First-principles data

| compound | space group | functional | result |
|---|---|---|---|
| tetragonal niobium phosphide | I4_1md | r²SCAN | 1D u_rms(Nb) at 298 K 0.050 Å; 1D u_rms(P) at 298 K 0.058 Å |
| tetragonal Mg14ZnNiO16 | P4/mmm | r²SCAN+U | 1D u_rms(Mg) at 298 K 0.063 Å; 1D u_rms(Zn) at 298 K 0.066 Å; 1D u_rms(Ni) at 298 K 0.058 Å; 1D u_rms(O) at 298 K 0.063 Å |
| tetragonal Ba2OTe | P4/nmm | r²SCAN+rVV10 | 1D u_rms(Ba) at 298 K 0.113 Å; 1D u_rms(O) at 298 K 0.112 Å; 1D u_rms(Te) at 298 K 0.118 Å |
| hexagonal PrPdZn | P-62m | r²SCAN | 1D u_rms(Pr) at 298 K 0.097 Å; 1D u_rms(Pd) at 298 K 0.109 Å; 1D u_rms(Zn) at 298 K 0.119 Å |
| SrSiF | R-3m | r²SCAN | 1D u_rms(Sr) at 298 K 0.087 Å; 1D u_rms(Si) at 298 K 0.083 Å; 1D u_rms(F) at 298 K 0.103 Å |
| tetragonal ordered PtSe0.25S0.75 | P-4m2 | r²SCAN | 1D u_rms(Pt) at 298 K 0.072 Å; 1D u_rms(Se) at 298 K 0.069 Å; 1D u_rms(S) at 298 K 0.069 Å |
| K3Au3Sb2 | R-3m | r²SCAN+rVV10 | 1D u_rms(K) at 298 K 0.172 Å; 1D u_rms(Au) at 298 K 0.162 Å; 1D u_rms(Sb) at 298 K 0.129 Å |
| monoclinic ordered Zr0.5Ti0.5S2 | C2/m | r²SCAN+rVV10 | 1D u_rms(Zr) at 298 K 0.105 Å; 1D u_rms(Ti) at 298 K 0.130 Å; 1D u_rms(S) at 298 K 0.090 Å |
| YBi2Cu2O4Se2 | I4/mmm | r²SCAN+rVV10 | 1D u_rms(Y) at 298 K 0.073 Å; 1D u_rms(Bi) at 298 K 0.073 Å; 1D u_rms(Cu) at 298 K 0.114 Å; 1D u_rms(O) at 298 K 0.083 Å; 1D u_rms(Se) at 298 K 0.100 Å |
| spinel Lu2CdSe4 | - | r²SCAN+rVV10 | 1D u_rms(Lu) at 298 K 0.106 Å; 1D u_rms(Cd) at 298 K 0.116 Å; 1D u_rms(Se) at 298 K 0.103 Å |
| rhombohedral YNi3 | R-3m | r²SCAN | 1D u_rms(Y) at 298 K 0.081 Å; 1D u_rms(Ni) at 298 K 0.078 Å |
| monoclinic C4H6O6Zn | P2_1/c | r²SCAN+rVV10 | 1D u_rms(Zn) at 298 K 0.110 Å; 1D u_rms(H) at 298 K 0.170 Å; 1D u_rms(C) at 298 K 0.110 Å; 1D u_rms(O) at 298 K 0.121 Å |
| trigonal Sr5Nb4O15 | P-3c1 | r²SCAN | 1D u_rms(Sr) at 298 K 0.089 Å; 1D u_rms(Nb) at 298 K 0.060 Å; 1D u_rms(O) at 298 K 0.096 Å |
| double perovskite calcium orthotellurate | - | r²SCAN | 1D u_rms(Ca) at 298 K 0.082 Å; 1D u_rms(Te) at 298 K 0.055 Å; 1D u_rms(O) at 298 K 0.090 Å |
| hexagonal Zr6FeTe2 | P-62m | r²SCAN | 1D u_rms(Zr) at 298 K 0.076 Å; 1D u_rms(Fe) at 298 K 0.088 Å; 1D u_rms(Te) at 298 K 0.069 Å |
| cubic Cu6InO8 | Fm-3m | r²SCAN | 1D u_rms(Cu) at 298 K 0.074 Å; 1D u_rms(In) at 298 K 0.066 Å; 1D u_rms(O) at 298 K 0.080 Å |